Calculated properties

intermetallic La3AuAg3 (Imm2, No. 44) / HSE06 (remark: doubtful: it includes the strain energy of another functional's geometry) / ΔEf -0.40 eV atom⁻¹
AlIn4P4Sb (Imm2, No. 44), (010) facet, 8.4 Å film / PET-OMat-S (machine-learned potential) / surface energy 0.51 J m⁻²
BSi2P (I-42d, No. 122), (110) facet, 5.3 Å film / r2SCAN+D4 / surface energy 2.02 J m⁻²
ZrHf3S7Te (P3m1, No. 156), P dopant on a S site (site 4 of 7), 1 in 28 / MS-B86bl / D(E) averaged from about 0.4 eV below to about 0.4 eV above EF 0.168 states/eV per atom
ordered Cd0.75Zn0.25O (Cmmm, No. 65), neutral Zn vacancy, 32-atom cell, from the pure elements / LDA (remark: doubtful: it includes the strain energy of another functional's geometry) / ΔEf 4.48 eV
BeGeSb2 (I-42d, No. 122), (110) facet, 4.1 Å film / HISS (remark: doubtful: it includes the strain energy of another functional's geometry) / surface energy 0.67 J m⁻²
NbIr (P21/m), (001) surface, 9.8 Å film / HSE06 / work function φ 4.04 eV
PbFAt, nanosheet / r²SCAN / E_vac − E_CBM 4.11 eV
CaRb2Cl2I2 (I4/mmm, No. 139), (100) facet, 13.3 Å film / HSE06 / calculated minimum direct band gap 4.641 eV
copper(III) oxide (Cu2O3) (Fdd2, No. 43), (110) facet, 3.7 Å film / HSE06 / calculated minimum direct band gap 1.349 eV
CaPdNi3B (P6/mmm) / PBEsol / D(E) averaged from about 0.4 eV below to about 0.4 eV above EF 0.575 states/eV per atom
Bi3AsS3 (P21/m, No. 11) / HSE06 / calculated width of the largest electronic gap close to EF 0.870 eV / calculated energy of the lowest unoccupied state relative to the highest occupied state 0.870 eV